Rh$_3$Si (I4/mcm, no. 140) was studied in MACE-MPA-0 (machine-learned potential), where its ΔE$_f$ equals -0.50 eV atom⁻¹.

NbAu$_2$ (Cmmm, no. 65) was studied in PET-OMat-S (machine-learned potential), where its modulus of rigidity (Hill average) equals 67.12 GPa, its Hill Young's modulus E$_H$ equals 179.3 GPa, its Hill-averaged Poisson ratio equals 0.336, its aggregate compressional wave velocity V$_P$ equals 4.197 km/s, its transverse sound velocity v$_t$ of the polycrystalline aggregate equals 2.086 km/s and its Debye temperature from elastic wave velocities equals 268.6 K.

HgZn2S3 (P3m1) was studied in r2SCAN+SOC (remark: doubtful: it includes the strain energy of another functional's geometry), where its ΔE$_f$ equals -0.72 eV atom⁻¹.

Ti3Ta2Nb2Ru7 (Pm) was studied in vdW-DF, where its DOS near E$_F$ (about ±0.4 eV) equals 0.622 states/eV per atom.

Within SevenNet-l3i5 (machine-learned potential), NdIrInAl3Ga (Fmmm) (remark: not the ground state) is found to have a ΔE$_f$ of -0.57 eV atom⁻¹.

Within DFT-PBEsol, the (101) surface of WCo3Al2 (P4/mmm) (5.3 Å film) is found to have an average nearest-neighbor distance of 2.383 angstrom, a slab thickness between the outermost nuclei of 4.435 angstrom and a minimum nearest-neighbour distance of 2.345 angstrom.

Within DFT-HSE06, a Nb$_5$C$_2$(110) slab (C2/c, no. 15) (10.0 Å film) is found to have a DOS near E$_F$ (about ±0.2 eV) of 0.393 states/eV per atom.

Within DFT-r2SCAN, a r-TiAl$_2$(001) slab (18.1 Å film) is found to have an average nearest-neighbor distance of 2.724 angstrom, a slab thickness between the outermost nuclei of 16.27 angstrom and a minimum nearest-neighbour distance of 2.687 angstrom.

A neutral In-site vacancy ($\mathrm{V_{In}}$) in In$_2$Ga$_2$PSb$_3$ (R-3m, no. 166) (32-atom cell) was studied in DFT-PBEsol, where its DOS near E$_F$ (about ±0.4 eV) equals 0.470 states/eV per atom.

A neutral Sb interstitial ($\mathrm{Sb_{i}}$) in InSb$_2$Se$_3$ (P-3m1, no. 164) (48-atom cell, from the pure elements) was studied in MACE-MPA-0 (machine-learned potential) (remark: doubtful: it includes the strain energy of another functional's geometry), where its formation enthalpy equals 1.56 eV.

Within DFT-PBEsol, the (110) surface of Zn3Al (P4/mmm) (11.8 Å film) is found to have a DOS near E$_F$ (about ±0.2 eV) of 0.340 states/eV per atom.

Within optB88-vdW, a Hf$_4$Sb$_2$AsP(11-20) slab (P-3m1, no. 164) (9.5 Å film) (remark: doubtful: it includes the strain energy of another functional's geometry) is found to have a surface energy per unit area of 1.63 J m-2.

TiRuRhZn (F-43m, no. 216) was studied in r2SCAN+SOC, where its cell volume per atom equals 13.8 A^3/atom.

A N-for-S substitution ($\mathrm{N_{S}}$) (next to 2 S) in KTlS$_3$ (Cc, no. 9) (1 in 18) was studied in PET-OMat-S (machine-learned potential), where its substitution energy equals 1.87 eV.

Within DFT-r2SCAN, Cl substituting for O (site 2 of 4) in BaPbZr2O6 (Cm) (1 in 24) is found to have a unit-cell parameter a of 5.946 angstrom, a lattice parameter b of 5.916 angstrom, a length of lattice vector c of 8.679 angstrom, an average distance from the dopant site to its 3 nearest neighbors of 2.674 angstrom and a relative change in mean atomic volume of 3.240 %.

Within DFT-PBEsol, a Fe-for-Cr substitution ($\mathrm{Fe_{Cr}}$) (8-fold site) in Mo$_4$Cr$_3$ (I4/mmm, no. 139) (1 in 15) is found to have a DOS near E$_F$ (about ±0.4 eV) of 0.847 states/eV per atom, a spin polarization near the Fermi level of 3.61 %, a cell spin magnetic moment of 2.296 Bohr magnetons and a max. atomic spin moment m$_s$ of 1.962 Bohr magnetons.

Ba$_2$Pd$_4$CuSn$_3$ (P-4m2, no. 115) was studied in DFT-PBEsol, where its DOS near E$_F$ (about ±0.4 eV) equals 0.572 states/eV per atom.

MnGaB (Cmmm, no. 65) was studied in MACE-MPA-0 (machine-learned potential), where its ΔE$_f$ equals -0.34 eV atom⁻¹.

a CsHO(010) slab (Pnma, no. 62) (8.6 Å film) was studied in HISS, where its valence band maximum below the vacuum level equals 4.85 eV.

A neutral Au vacancy in CrAu2 (I4/mmm) (24-atom cell, Au-rich) was studied in OFR2 (remark: doubtful: it includes the strain energy of another functional's geometry), where its formation enthalpy equals 1.42 eV.

Neutral antisite P on the As sublattice ($\mathrm{P_{As}}$) in Ga$_4$P$_3$As (P222$_1$, no. 17) (32-atom cell, from the pure elements) was studied in DFT-r2SCAN, where its formation enthalpy equals -0.15 eV.

Within r2SCAN+rVV10, RbLiBr$_2$ (Immm, no. 71) (remark: doubtful: it includes the strain energy of another functional's geometry) is found to have a ΔE$_f$ of -2.01 eV atom⁻¹.

Within DFT-r2SCAN, an Au-for-Mo substitution ($\mathrm{Au_{Mo}}$) (11-fold site) in Mo$_3$Al$_8$ (C2/m, no. 12) (16.7% Au) (remark: doubtful: the result may have an error that comes from the set-up or the analysis) is found to have an average distance from the dopant site to its 11 nearest neighbors of 2.799 angstrom.

Within BLYP+D3, a LiLa$_2$O$_3$H(010) slab (Immm, no. 71) (7.5 Å film) is found to have a calculated smallest valence-to-conduction band gap at the same k-point of 3.024 eV.